First-principles data

| Crystal | Symmetry | Functional | Result |
|---|---|---|---|
| Ga<sub>2</sub>AuRhLa | #129 | r2SCAN meta-GGA | DOS(E<sub>F</sub>) (with SOC) 0.76 per eV per atom |
| Co<sub>20</sub>W<sub>3</sub>B<sub>6</sub> | #225 | r2SCAN meta-GGA | DOS(E<sub>F</sub>) (with SOC) 0.78 per eV per atom; cohesive energy including spin-orbit coupling 5.37 eV/atom |
| Au<sub>6</sub>Mg<sub>2</sub>Sc | #15 | r2SCAN meta-GGA | DOS(E<sub>F</sub>) (with SOC) 0.37 per eV per atom |
| Sn<sub>3</sub>Zn<sub>2</sub>Sr<sub>3</sub> | #63 | r2SCAN meta-GGA | DOS(E<sub>F</sub>) (with SOC) 0.08 per eV per atom |
| V<sub>4</sub>CuTe<sub>8</sub> | #216 | r2SCAN+rVV10 | DOS(E<sub>F</sub>) (with SOC) 0.26 per eV per atom |
| GaCu<sub>2</sub>Hf<sub>2</sub> | #127 | r2SCAN meta-GGA | DOS(E<sub>F</sub>) (with SOC) 0.50 per eV per atom |
| ZrTaPt4 | C2/m | r2SCAN meta-GGA | DOS(E<sub>F</sub>) (with SOC) 0.30 per eV per atom; cohesive energy including spin-orbit coupling 6.55 eV/atom |
| RuPaAsH | #129 | r2SCAN meta-GGA | DOS(E<sub>F</sub>) (with SOC) 0.63 per eV per atom |
| Sn<sub>3</sub>Tl<sub>2</sub>S<sub>6</sub> | #12 | r2SCAN+rVV10 | DOS(E<sub>F</sub>) (with SOC) 0.51 per eV per atom |
| AmAg<sub>3</sub>S<sub>3</sub> | #148 | r2SCAN meta-GGA | DOS(E<sub>F</sub>) (with SOC) 0.59 per eV per atom |
| Bi<sub>5</sub>Pt<sub>3</sub>Te | #10 | r2SCAN+rVV10 | DOS(E<sub>F</sub>) (with SOC) 0.39 per eV per atom |
| Y3Rh8Pt | R-3m | r2SCAN meta-GGA | DOS(E<sub>F</sub>) (with SOC) 0.78 per eV per atom; cohesive energy including spin-orbit coupling 5.62 eV/atom |
| Ca2Ir4InGe3 | P-4m2 | r2SCAN meta-GGA | DOS(E<sub>F</sub>) (with SOC) 0.41 per eV per atom |
| Sn<sub>2</sub>Pd<sub>4</sub>Mg<sub>3</sub> | #164 | r2SCAN meta-GGA | DOS(E<sub>F</sub>) (with SOC) 0.29 per eV per atom |
| Sn<sub>4</sub>AlZn<sub>3</sub>Ba<sub>2</sub> | #115 | r2SCAN meta-GGA | DOS(E<sub>F</sub>) (with SOC) 0.20 per eV per atom |
| AgPt<sub>2</sub>La<sub>2</sub> | #127 | r2SCAN meta-GGA | DOS(E<sub>F</sub>) (with SOC) 0.67 per eV per atom |
| ZrCu<sub>2</sub>TlF<sub>8</sub> | #12 | r2SCAN meta-GGA | DOS(E<sub>F</sub>) (with SOC) 0.37 per eV per atom |
| Pd6Pt3Ga | P21/m | r2SCAN meta-GGA | DOS(E<sub>F</sub>) (with SOC) 1.03 per eV per atom |
| CuPdHf | #107 | r2SCAN meta-GGA | DOS(E<sub>F</sub>) (with SOC) 0.36 per eV per atom |
| Bi<sub>2</sub>ZnLa | #139 | r2SCAN+rVV10 | DOS(E<sub>F</sub>) (with SOC) 0.41 per eV per atom |
| YLaSb<sub>2</sub> | #166 | r2SCAN+rVV10 | DOS(E<sub>F</sub>) (with SOC) 0.11 per eV per atom |
| InFeHf<sub>2</sub> | #123 | r2SCAN meta-GGA | DOS(E<sub>F</sub>) (with SOC) 0.35 per eV per atom |
| Fe<sub>2</sub>NbHf<sub>3</sub> | #123 | r2SCAN meta-GGA | DOS(E<sub>F</sub>) (with SOC) 0.61 per eV per atom; cohesive energy including spin-orbit coupling 5.66 eV/atom |
| ScBiS<sub>2</sub> | #13 | r2SCAN+rVV10 | DOS(E<sub>F</sub>) (with SOC) 0.15 per eV per atom |